compound & symmetry & case & method & remark & result \\
\hline
Mg$_2$Pd$_3$Zn$_4$ & C2/m & - & PET-OMat-S (machine-learned potential) & without LO-TO splitting & highest Γ-point phonon frequency 274 1/cm \\
Ta$_2$Mo & I4/mmm & (110) face, 9.1 Å film & PBEsol & - & surface energy per unit area 2.79 J m⁻² \\
Cu2ZnSnS4 & I-42m & As substituting for Sn, 1 in 4 & HSE06 & - & calculated maximum gap around the Fermi energy 0.441 eV; calculated E$_{LUMO}$ − E$_{HOMO}$ 0.000 eV \\
Sn$_3$Si$_5$ & I$\bar{4}$2m & substitutional indium on the tin site (site 2 of 2), 1 in 15 & PBEsol & - & calculated maximum gap around the Fermi energy 0.442 eV; calculated E$_{LUMO}$ − E$_{HOMO}$ 0.000 eV \\
MnFe$_3$Co$_3$ & R3m & - & PBEsol & - & minimum optical phonon frequency ω$_{min}$ at the Γ point (imaginary modes negative) 67.27 1/cm \\
TiNi$_2$ZnAl$_4$ & I4/mmm & substitutional molybdenum on the titanium site, 1 in 4 & vdW-DF3-opt2 & - & near-Fermi-level density of states (DOS, window half-width ≈ 0.4 eV) 0.352 states/eV per atom \\
1T-PtSe$_2$ & - & substitutional silver on the platinum site, 1 in 9 & r2SCAN+rVV10 & doubtful: it includes the strain energy of another functional's geometry & energy of substitution 1.61 eV \\
Ag2ZnSnS4 & I-42m & Cr substituting for Ag, 10% Cr & PBEsol & doubtful: the moment doesn't fit the electron count, so bands are partly filled on this k-mesh & net spin magnetisation per cell 4.75 Bohr magnetons; largest on-site spin moment 3.408 Bohr magnetons \\
Fe$_2$Co & P$\bar{6}$m2 & substitutional nickel on the cobalt site, 25% Ni & r2SCAN & - & electron spin polarization in an energy window around E$_F$ -72.13 %; largest on-site spin moment 2.642 Bohr magnetons \\
2H β-GaSe & - & substitutional sodium on the selenium site, 1 in 16 & SevenNet-l3i5+D3(BJ) (machine-learned potential) & - & energy of substitution 0.92 eV \\
YCoC & P4$_2$/mmc & substitutional oxygen on the carbon site, 1 in 8 & rMS-RPBEl & doubtful & net spin magnetisation per cell 7.386 Bohr magnetons \\
SrPtH$_4$ & Immm & (001) face, 3.5 Å film & r2SCAN & - & surface energy per unit area 0.32 J m⁻² \\
Nb$_4$B$_2$SnS & P$\bar{6}$m2 & (11$\bar{2}$0) face, 4.9 Å film & PBEsol & - & work function φ 4.02 eV \\
NiAgCu$_2$In$_2$ & P3m1 & (11$\bar{2}$0) face, 6.6 Å film & PBEsol & doubtful: the cell's symmetry or starting geometry may have kept it from a lower structure & work function φ 4.40 eV \\
Au$_3$AgCu$_2$ & P4/mmm & - & EAM (force field) & - & bulk modulus B 131 GPa \\
Sc$_3$Pd$_{12}$Sb & P4/mmm & neutral palladium vacancy (site 2 of 5), 32-atom cell, from the pure elements & vdW-DF3-opt2 & doubtful: it includes the strain energy of another functional's geometry & formation energy E$_f$ 0.99 eV \\
LaPdGeP & P4/nmm & (100) face, 12.5 Å film & r2SCAN & - & work function φ 3.76 eV \\
Ba5SeS3Te & Imm2 & - & HSE06 & - & alloy formation enthalpy from the Immm parent compounds Ba$_5$Se$_4$Te and Ba$_5$S$_4$Te 6.017 meV atom⁻¹ \\
Fr$_5$Br$_2$I$_3$ & C2/m & (110) face, 20.3 Å film & HSE12 & - & calculated minimum direct energy gap 4.545 eV \\
Zn3Cd2S3Se2 & Immm & - & MS-B86bl & doubtful: it includes the strain energy of another functional's geometry & alloy formation enthalpy from the Immm parent compounds Cd$_5$S$_3$Se$_2$ and Zn$_5$S$_3$Se$_2$ 35.36 meV atom⁻¹ \\
B2 CoGa & Pm$\bar{3}$m & substitutional aluminum on the cobalt site, 1 in 16 & r2SCAN & doubtful & near-Fermi-level density of states (DOS, window half-width ≈ 0.4 eV) 0.396 states/eV per atom; electron spin polarization in an energy window around E$_F$ 18.06 %; net spin magnetisation per cell 6.186 Bohr magnetons; largest on-site spin moment 1.131 Bohr magnetons \\
RbSr$_2$BiO$_5$ & Immm & (100) face, 4.2 Å film & HISS+SOC & - & electron affinity 1.99 eV \\
Fe$_3$Si & P6$_3$/mmc & (0001) face, 6.1 Å film & vdW-DF-C09 & - & near-Fermi-level density of states (DOS, window half-width ≈ 0.2 eV) 1.006 states/eV per atom; electron spin polarization in an energy window around E$_F$ -4.66 %; largest on-site spin moment 1.927 Bohr magnetons \\
Ca$_2$AgCu$_3$Sn$_4$ & C222 & substitutional zirconium on the calcium site, 1 in 6 & PBEsol & - & near-Fermi-level density of states (DOS, window half-width ≈ 0.4 eV) 0.367 states/eV per atom \\